| Compound | Functional | C-H distance in the transition state (breaking bond) [Å] | Magnitude of the transition state's imaginary frequency (rigid slab) [cm-1] | Net Bader charge on the adsorbate in the transition state [e] | Zero-point correction to the forward barrier [eV] |
|---|---|---|---|---|---|
| *CH3C(CH3)OH → *CH3C(CH2)OH + *H over Ru(0001) | rev-vdW-DF2 | 1.54 | 936 | -0.27 | -0.14 |